DFT results

crystal & symmetry & case & method & volume [Å³/atom] \\
\hline
Al7 Cu2 Y3 & R$\bar{3}$m & - & r2SCAN & 18.3 \\
Co1 Si1 Sr1 & P4/nmm & - & r2SCAN+rVV10 & 22.5 \\
Al31 C32 Cu1 V64 & P$\bar{6}$m2 & - & r2SCAN & 11.8 \\
B1 Pd32 & Pm$\bar{3}$m & non-spin-polarized & r2SCAN & 14.7 \\